Calculated properties

A neutral hafnium monovacancy in tetragonal AlHfC2 (P4/mmm) (32-site supercell, all Δμ = 0 relative to the elemental phases) was studied in DFT (PBEsol), where its defect formation energy equals 8.5 eV.